Compound & Space group & Case & Method & Remark & Result \\
\hline
ordered Si$_{0.5}$Ge$_{0.125}$Sn$_{0.375}$ & P2 & -2% isotropic strain within the (001) plane & r²SCAN & - & mean density of states in a window of roughly ±0.2 eV centred on E$_F$ 0.019 states/eV per atom; energy relative to the unstrained structure 7.982 meV/atom; mean biaxial stress (tension positive) -2.569 GPa \\
Ag$_5$Ba & P6/mmm & under biaxial strain of +1.6% in the (0001) plane, other dimensions fixed & PBEsol & doubtful & mean density of states in a window of roughly ±0.2 eV centred on E$_F$ 0.517 states/eV per atom \\